A Cd atom occupying a Zn lattice site (Cd$_\text{Zn}$) in ZnIn$_3$AsTe$_4$ (space group P1, no. 1) (sublattice concentration 1/4) was studied in PET-OMAD-S (machine-learned potential), where its substitutional energy equals 0.09 eV. Within r²SCAN, La substituting for Ba in BaN6 (space group P21/m) (1 in 4) is found to have an a-axis length of 5.339 Å, a b-axis length of 4.254 Å, a lattice parameter c of 9.701 Å, an avg. dopant–NN distance (9 neighbors) of 2.720 Å and a ΔV/V (per-atom volumes) of -4.502 %. A (1 0 0)-oriented surface of TiPt$_5$ (space group Cmmm, no. 65) (7.7 Å thick layer) was studied in r²SCAN, where its electronic density of states near the Fermi level (within about 0.2 eV) equals 0.790 states/eV per atom. Within HSE06, a neutral vacancy on the Zn sublattice (V$_\text{Zn}$) in CdZn$_3$Se$_3$Te (space group R3m, no. 160) (periodic cell with 32 atoms) is found to have a calculated largest eigenvalue gap in the neighborhood of the Fermi level of 1.785 eV and a calculated energy of the lowest unoccupied state relative to the highest occupied state of 0.000 eV.